{"formula": "polar Pca2₁ Hf0.5Zr0.5O2 containing Zn on 3.12% of cation sites together with compensating O-site vacancies on 1.56% of O sites", "case": "(001)-oriented film at -2% epitaxial strain, biaxial, one Zr16Hf15ZnO63 special quasirandom structure, uniform switching through the Pbcm phase, oxygen ions passing through the cation planes", "xc": "r²SCAN+rVV10", "remark": "this method missed its lab check; real films switch at far lower fields", "theoretical intrinsic coercivity from the steepest slope of the polarization-reversal path, forward [MV/cm]": 17.0, "theoretical intrinsic coercivity from the steepest slope of the polarization-reversal path, backward [MV/cm]": 17.8}
{"formula": "second transition state in the aqueous cleavage of the Si-N bond of Si(NH2)2(OH)-NH2 (a silicon nitride cluster model) by HF2⁻ with NH4⁺", "case": "3 further explicit waters, etchant at 1 mol/L, its parts already together, associative path; at this point: Si-N breaks", "xc": "ωB97M-V/SMD//B3LYP-D4", "Si(central)–N(leaving) Wiberg index": 0.08, "net atomic charge of the silicon centre from intrinsic atomic orbitals [e]": 1.88, "IAO-derived partial atomic charge on the N being displaced [e]": -0.86}
{"formula": "a-In–Ga–Zn–O with cation ratio In:Ga:Zn = 1:2:1", "case": "O atom (bonded to 1 In, 2 Ga and 1 Zn; 2.51 Å from the defect) at interstitial H (charge -1; as H on metal; nearest metals Ga at 1.6 Å, In at 2.1 Å, Zn at 2.9 Å, Zn at 3.4 Å and Zn at 3.4 Å)", "xc": "LAK on r²SCAN geometries", "remark": "such values missed their lab check; a learned potential made the glass; usually not the lowest form at this charge; includes a lasting rearrangement of the glass", "¹⁷O NMR quadrupolar coupling parameter C_Q [MHz]": -1.37}
{"formula": "amorphous oxide of In and Zn in the atomic ratio 1:2", "case": "O atom (bonded to 2 In and 2 Zn; 3.74 Å from the defect) at interstitial H (charge +1; as a hydroxyl; nearest metals Zn at 2.5 Å, In at 2.6 Å, Zn at 2.6 Å, Zn at 2.6 Å and In at 3.0 Å)", "xc": "r2SCAN meta-GGA", "remark": "such values missed their lab check; a learned potential made the glass; includes a lasting rearrangement of the glass", "¹⁷O NMR quadrupolar coupling parameter C_Q [MHz]": -2.90, "electric-field-gradient (EFG) asymmetry η": 0.30}
{"formula": "amorphous oxide of Ga and Zn in the atomic ratio 1:5", "case": "O atom (bonded to 4 Zn; 3.36 Å from the defect) at an O vacancy holding one H (charge +1; as H on metal; the missing O was bonded to 1 Ga and 3 Zn; nearest metals Zn at 1.9 Å, Ga at 2.0 Å, Zn at 2.0 Å, Zn at 2.4 Å and Zn at 3.1 Å)", "xc": "r2SCAN meta-GGA", "remark": "not checked against measurements; a learned potential made the glass; without the cell's charged background, about 0.2 eV higher per unit of positive charge; with the core hole its sign may differ", "O 1s XPS binding energy shift (initial-state approximation) referenced to the mean of all O sites in the defect-free film [eV]": -0.48, "O 1s binding energy shift in the initial-state approximation, relative to the same atom without the defect [eV]": -0.85}
{"formula": "amorphous GeS2", "case": "reaction Ge-S + HCl → Ge-Cl + H-S of one molecule with one Ge-S bond, at one 2.34 Å bond picked for a low transition state, with the attacked Ge bonded to 2 S, and the leaving S to 2 Ge at an angle of 83° to the bond", "xc": "PBE0-D3(BJ) on r²SCAN+rVV10 geometries", "remark": "not checked against measurements; a learned potential made the glass", "E(pre-reaction complex) − E(empty glass) − E(free molecule) [eV]": -0.10}
{"formula": "amorphous oxide of In and Zn in the atomic ratio 2:1", "case": "O atom (bonded to 2 In and 2 Zn; 2.75 Å from the defect) at an O vacancy holding two H (charge +2; as one H on metal and a hydroxyl; the missing O was bonded to 3 In and 1 Zn; nearest metals In at 2.1 Å, In at 2.1 Å, In at 2.6 Å, Zn at 2.9 Å and In at 3.2 Å)", "xc": "HSE06 on r²SCAN geometries", "remark": "such values missed their lab check; a learned potential made the glass", "¹⁷O NMR quadrupolar coupling parameter C_Q [MHz]": -2.32}
{"formula": "the third intermediate in the aqueous cleavage of the Zr-O bond of ZrF3-OSi(OH)3 (a cluster model of a silicate of Zr) by HF with H3O⁺", "case": "3 further explicit waters, etchant at 1 mol/L, its parts already together, a path on which the metal first binds the new group; at this point: with the bond whole and a new group other than water on the metal", "xc": "ωB97M-V/SMD//B3LYP-D4", "Zr(central)–O(leaving) Wiberg index": 0.29, "net atomic charge of the zirconium centre from intrinsic atomic orbitals [e]": 1.94, "IAO-derived partial atomic charge on the O being displaced [e]": -0.86}
{"formula": "bare tetragonal SrTiO3(001), TiO2-ended, after 7.4 O per nm² were each replaced by 2 Cl", "case": "surface unit cell of 1.21 nm²", "xc": "r²SCAN+rVV10", "remark": "a rebuilt layer, which a real surface needn't reach; from a provisional projection", "baseline mean ICOHP per surviving Ti–O back bond, prior to modification, surface Ti that goes on to bond 1 added Cl [eV]": -4.84, "mean ICOHP of the intact Ti–O back bonds after modification, for surface Ti bonded to 1 added Cl [eV]": -5.08}
{"formula": "•Ge≡Ge3 defect near the GeO2/Ge(001) interface", "case": "1.5 Å into the Ge from interface 2, total charge 0, reaction: Ge• + H2O → Ge-OH + H", "xc": "HISS", "remark": "one path at one site in one model; more than one step, with one saddle converged; not checked against measurements", "barrier for the forward reaction [eV]": 1.67}
{"formula": "2H-aluminum nitride", "case": "Ca-for-Al substitution adjacent to the N vacancy (Ca_{Al}–V_{N}), net magnetization 1 μB (q = +1), 0 μB (q = 0)", "xc": "HSE06 hybrid DFT", "remark": "such barriers missed their lab check, and real ones can be far lower", "Marcus barrier for electron capture in charge state +1 [eV]": 1.38, "ΔEb for hole capture, q = 0 (classical, from potential energy curves along the configuration coordinate) [eV]": 0.10, "non-radiative hole-capture barrier by Marcus theory, starting from charge state 0 [eV]": 0.05}
{"formula": "wurtzite BeO", "sg": "P63mc", "case": "interstitial Au", "xc": "G0W0 from r²SCAN + r²SCAN relaxation energies", "remark": "a lower state may be missing; spin-orbit coupling matters here, and is left out; less sure for a partly filled d or f shell; a charge may not be stable; the carriers may be the host's own; an unsure finite-size correction; the host's gap may be too narrow; not converged with the cell's size; not checked against measurements", "(3+/4+) transition level above the valence band [eV]": 0.30}
{"formula": "amorphous oxide of In and Ga in the atomic ratio 1:1", "case": "In atom (bonded to 5 O; 3.29 Å from the defect) at an O vacancy holding two H (charge +2; as one H on metal and a hydroxyl; the missing O was bonded to 3 Ga; nearest metals Ga at 1.9 Å, Ga at 2.0 Å, Ga at 2.4 Å, In at 3.3 Å and Ga at 3.3 Å)", "xc": "r2SCAN meta-GGA", "remark": "not checked against measurements; a learned potential made the glass; without the cell's charged background, about 0.2 eV higher per unit of positive charge; with the core hole its sign may differ", "In 1s XPS binding energy shift (initial-state approximation) referenced to the mean of all In sites in the defect-free film [eV]": 0.12, "In 1s binding energy shift in the initial-state approximation, relative to the same atom without the defect [eV]": -0.03}
{"formula": "reaction Rh(cod)(Cp)* → Rh(cyclo[CH2CH2CHCHCH2CHCHCH])(Cp)* + H* on Rh(111) precovered with 7.6 CO per nm²", "case": "1.57 nm² cell, cod: 1,5-cyclooctadiene", "xc": "RPBE//rev-vdW-DF2", "remark": "the barrier may be too high, as the path starts above the reactants' lowest state", "coverage-induced shift of the transition-state energy from its clean-surface value, both relative to the gas phase [eV]": -0.27}
{"formula": "Co_Si substitutional defect at the coincidence-site interface of tetragonal-phase WSi2(110) and Ti-terminated TiN(111)", "case": "area per solute 0.71 nm², supercell with 4:9 surface cells, rotation angle 0.2°, in-plane strains in TiN of 1.2% and 0.4%", "xc": "RPBE", "remark": "the same calculation in r2SCAN missed its lab check; an idealized interface, with no sites tried inside the TiN; the conductor would break within itself first", "Rice-Wang change in cleavage work per impurity atom (negative when embrittling), impurity left on the WSi2 side of the cleaved interface [eV]": -0.83}
{"formula": "polar orthorhombic (Pca21) ZrO2 with Tb on 12.5% of the cation sites and compensating vacancies on 3.12% of the O sites", "case": "stress-free, one quasi-random Zr28Tb4O62 cell", "xc": "DFT-LDA", "remark": "not checked against measurements; a more distorted form of the stress-free polar phase is lower; 4f levels left out", "theoretical bandgap (counting any defect levels) [eV]": 3.47}
{"formula": "gaseous c-Si6H12", "case": "name: cyclohexasilane", "xc": "binary-encounter-Bethe (BEB) theory on G0W0 levels//ωB97X-D3(BJ)", "remark": "this method missed its lab check", "maximum total electron-impact ionization cross section [Å²]": 26.9}
{"formula": "4H-silicon carbide", "sg": "P6_3mc", "case": "Al-for-C substitution (Al_{C}), quasi-cubic (k) C site, total magnetic moment 1 μB for q = +2 and 2 μB for q = +1, metastable configuration for q = +1", "xc": "DD-r²SCAN", "remark": "the same atoms are lower as another defect; the spin is unsure; other motions may carry the capture; such barriers missed their lab check, and real ones can be far lower", "non-radiative hole-capture barrier by Marcus theory, starting from charge state +1 [eV]": 0.02}
{"formula": "zinc-blende gallium(III) phosphide", "sg": "F-43m", "case": "Rh-for-Ga substitution (Rh_{Ga}), overall spin moment 2 μB when the defect charge is 0, 3 μB when it is -1, metastable arrangement when it is 0", "xc": "DD-r²SCAN", "remark": "such barriers missed their lab check, and real ones can be far lower", "Marcus barrier for electron capture in charge state 0 [eV]": 2.19, "non-radiative hole-capture barrier by Marcus theory, starting from charge state -1 [eV]": 0.88}
{"formula": "single Al adatom on monolayer MoTe2", "xc": "r²SCAN+rVV10", "remark": "this method missed its lab check on metal adatoms", "atomic adsorption energy with respect to the isolated atom (negative means binding) [eV]": -1.440}
{"formula": "clean Mo(110) surface", "case": "band of the bend of CH bonded to two C and Mo (mixed with the in-plane vibration of H bonded to three Mo; the 2nd highest in wavenumber of 3 such; one mode per cell) at the reacting site after the step C5H5* → C5H4* + H* (earlier: Cp is adsorbed alone), 1.1 nm² supercell", "xc": "r²SCAN+rVV10", "remark": "the product may have lower forms", "assigned motion's contribution to the vibrational band [%]": 37}
{"formula": "bilayer of GaSe-type GaInSe2 (Se-Ga-In-Se from the bottom) sliding from AbbA BaaB to AbbA CbbC stacking", "case": "stacking notation starts at the bottom, capitals mark anions", "xc": "optB86b-vdW", "remark": "not checked against measurements", "in-plane lattice constant held at the single-layer value [Å]": 3.893, "Δ(V_vac,top − V_vac,bottom) [mV]": -10.3, "switchable 2D polarization (half the absolute change in out-of-plane dipole moment per unit area) [pC/m]": 0.046}
{"formula": "La2Si2O7 in the amorphous state", "case": "reaction Si-O + HCl → Si-Cl + H-O of one molecule with one Si-O bond, minimum encountered when sampling such bonds", "xc": "rev-vdW-DF2 on r²SCAN+rVV10 geometries", "remark": "the same calculation in r2SCAN+rVV10 missed its lab check on reaction energies; a learned potential made the glass; the search is unsure in glasses with a metal; includes a lasting rearrangement of the glass", "overall reaction energy from the free gas molecule and guest-free glass to the product (negative if downhill) [eV]": 0.07}
{"formula": "interstitially incorporated Si in amorphous W64B20N16", "case": "seeded in the largest open-volume sites and relaxed, site-averaged", "xc": "r2SCAN meta-GGA", "remark": "this method missed its lab check; a learned potential made the glass; a lower path may be missing; single hops understate the barrier to diffusion", "minimum migration energy for one hop [eV]": 1.69, "dissolution energy at the saddle point of the lowest-barrier hop, relative to bulk Si [eV]": 1.72}
{"formula": "anatase titania", "sg": "I4_1/amd", "case": "N-for-O substitution (N_{O}), overall spin moment 1 μB when the defect charge is +6, 0 μB when it is +5, metastable arrangement when it is +5", "xc": "HSE06 hybrid DFT", "remark": "it has rearranged away from the named sites; one charge is never the lowest (negative U); an unsure charge correction; the host also self-traps holes; such energies were too low in their lab check", "vertical emission energy for radiative hole capture at charge state +5 [eV]": 0.07, "vertical photoionisation energy for hole release from charge state +6 [eV]": 3.58}
{"formula": "wurtzite gallium(III) nitride", "case": "Fe-for-Ga substitution adjacent to a Sn-for-Ga substitution (Fe_{Ga}–Sn_{Ga}), charge 0, spin 2, about Cs symmetry, nucleus: Ga with 4 N at 1.90 to 1.97 Å, 3.2 Å from the atom with the most spin, mean of 2 alike", "xc": "HSE06 hybrid DFT", "remark": "the isotropic part lacks core polarization", "⁶⁹Ga principal hyperfine coupling constant (smallest in magnitude) [MHz]": 5.24, "⁶⁹Ga principal hyperfine coupling constant (second largest in magnitude) [MHz]": 6.02, "largest-magnitude principal value of the ⁶⁹Ga hyperfine tensor [MHz]": 7.31}
{"formula": "(01-12) surface of α-AlF3 at its hexacoordinate site", "case": "ligand transfer F* + Sn(acac)2 → acac* + SnF(acac), which hands acac to a top Al atom (originally bonded to 6 F), surface unit cell of 1.92 nm²", "xc": "HSE06-D3(BJ)//r²SCAN+rVV10", "remark": "r2SCAN+rVV10 missed its lab check on barriers; a lower path may exist; the product has a lower form; the saddle may be that of another motion", "overall barrier including desorption (largest rise from any state to a later one) [eV]": 2.65}
{"formula": "In2O3 in the amorphous state", "case": "In atom (with a share of the trapped electrons; neighbours O at 2.09, 2.13, 2.27 and 2.29 Å; nearest metal In at 2.82 Å; 2.5 Å from the defect) at interstitial H (charge -1; as a hydroxyl; nearest metals In at 2.5 Å, In at 2.6 Å, In at 2.8 Å, In at 2.9 Å and In at 3.3 Å)", "xc": "HSE06 ΔSCF on r²SCAN geometries", "remark": "not checked against measurements; a learned potential made the glass; it may ionize in a larger cell; metals trap two of the electrons, and in HSE06 such forms are almost never as stable as charge +1; without the cell's charged background, about 0.2 eV higher per unit of positive charge", "In 3d core-level shift (CLS) from the mean In binding energy in the pristine film [eV]": -0.27}
{"formula": "tetragonal ordered Ga0.5Al0.5Sb", "sg": "P-4m2", "case": "Ag-for-Ga substitution (Ag_{Ga}), atomically ordered alloy", "xc": "r²SCAN+rVV10 with HSE06 band edges", "remark": "spin-orbit coupling matters here, and is left out; less sure for a partly filled d or f shell; may be too deep; only probably shallow", "acceptor ionization energy (−/0) [eV]": 0.13, "(−/0) acceptor level below the conduction band [eV]": 0.96}
{"formula": "gas-phase HF activation by Ni(CO)3 through oxidative addition to yield NiHF(CO)3", "xc": "ωB97X-D3(BJ)", "Ni partial charge in the first reactant (Hirshfeld scheme) [e]": -0.04, "separation between the F and H atoms of the second reactant's reacting bond [Å]": 0.93, "MBO of the reacting F–H bond in reactant 2": 0.97, "charge on the fluorine centre in the second reactant by Hirshfeld partitioning [e]": -0.22}
{"formula": "a-Al2O3-coated a-InGaZnO4", "case": "Al atom (bonded to 3 O at 1.75 to 1.78 Å and 1 N at 1.84 Å; bonded to the added N; 1.7 Å into the amorphous Al2O3 from the interface) at an O vacancy with 2 N in place of 2 O beside it (charge +2; 0.6 Å into the amorphous Al2O3 from the interface) in a stack", "xc": "PBEsol ΔSCF on HSE06 geometries", "remark": "atoms' shifts narrowly missed their lab check; one small model of the interface; includes a wider rearrangement of the stack; an unsure alignment; atoms move off their sites; the frozen core made Al's shifts 12% off in test molecules", "EB − ⟨EB⟩ for Al 2p (average taken inside the amorphous Al2O3 without the defect) [eV]": -0.08, "Al 2p core-level shift in the initial-state approximation, relative to the average for atoms inside the amorphous Al2O3 in the absence of the defect [eV]": 0.13, "total minus initial-state Al 2p BE shift, both measured from the mean line inside the amorphous Al2O3 with the defect absent [eV]": -0.21}
{"formula": "α-cristobalite SiO2(101) with 4.9 single silanols per nm²", "case": "etch step (*O)SiF3 + HF(g) + NH3(g) → *OH + NH3(g) + SiF4(g) (HF breaking the last Si-O back bond, with NH3 as the proton's relay; once the site has reacted with 2 HF), 1.63 nm² cell", "xc": "transition-state theory on HSE06-D3(BJ)//r²SCAN+rVV10", "remark": "r2SCAN+rVV10 missed its lab check on barriers; a higher saddle may lie on the way; a lower path may exist; the products lie above the transition state", "log10 k_ads→TS (s⁻¹) at 25 °C, adsorbed state as reactant": -2.0, "log10 k_ads→TS (s⁻¹) at 250 °C, adsorbed state as reactant": 4.5, "log10 k_ads→TS (s⁻¹) at 600 °C, adsorbed state as reactant": 8.0}